V_Al× in ordered Ga0.5Al0.5Sb (space group P-4m2, no. 115) (Al-rich) was studied in r2SCAN+rVV10, where its unrelaxed formation energy E_f equals 3.28 eV.
A neutral O vacancy in PKU-5 (Al4B6O15) (site 9b at 0.07 0.68 0.26, O-rich) was studied in r2SCAN, where its unrelaxed formation energy E_f equals 7.25 eV and its Δμ_tot equals 0.0 Bohr magnetons.
V_Mn× in CMn3Zn (space group Pm-3m, no. 221) (Mn-rich) was studied in r2SCAN, where its unrelaxed formation energy E_f equals 2.17 eV and its Δμ_tot equals -3.9 Bohr magnetons.
Within r2SCAN, a neutral Ge vacancy in SmIr2Ge2 (space group P4/nmm) (site 2b at 0.75 0.25 0.5, Ge-rich) is found to have an unrelaxed formation energy E_f of 2.02 eV and a change in the non-4f part of the net moment of 0.0 Bohr magnetons.
V_Mn× in hexagonal Mn3Sn (space group P6_3/mmc, no. 194) (Mn-rich) was studied in r2SCAN, where its unrelaxed formation energy E_f equals 0.69 eV and its Δμ_tot equals 3.3 Bohr magnetons.
V_Sr× in Cu2O3Sr (space group Cmmm, no. 65) (Sr-rich) was studied in r2SCAN, where its unrelaxed formation energy E_f equals 8.40 eV and its Δμ_tot equals 2 Bohr magnetons.
V_Cu× in CdCu2O4 (space group I4_1/a, no. 88) (Cu-rich) was studied in r2SCAN, where its unrelaxed formation energy E_f equals 5.84 eV and its Δμ_tot equals 1 Bohr magnetons.
Within r2SCAN, v_Cu× in chalcopyrite CuInS2 (Cu-rich) is found to have an unrelaxed formation energy E_f of 0.78 eV.